Computed values

rock-salt HfN; r²SCAN; elastic constant C44: 124.2 GPa; Poisson's ratio (Hill average): 0.257; longitudinal speed of sound in a polycrystal: 6.039 km/s; transverse speed of sound in a polycrystal: 3.455 km/s; elastic Debye temperature: 505.1 K; vs experimental value: C44 = 150 GPa (rock salt), Poisson's ratio = 0.25 (cubic), Debye temperature = 421 K (calorimetric)
ordered Pd5Se0.5S3.5 in P1, triclinic; r²SCAN; volume: 17.1 Å³/atom